Simulation summary

We ran a mean-field microkinetic model on RPBE//rev-vdW-DF2 (worse than guessing on published processes) on thermal ALD of Ru on Ru(0001) from Ru(CO)5, then O2 (doses: 10 Pa for 2 s then 100 Pa for 10 s, with 5 s purges) (remark: this model missed its lab check; the model has no sink for the precursor's carbon, so any that stays limits growth; unlimited, CVD-like growth from an endless supply of gas) and found that its net Ru loading per cycle at T = 100 °C is 770 atoms/nm², its net Ru loading per cycle at T = 200 °C is 130000 atoms/nm², its net Ru loading per cycle at T = 300 °C is 140000 atoms/nm² and its net Ru loading per cycle at T = 400 °C is 130000 atoms/nm².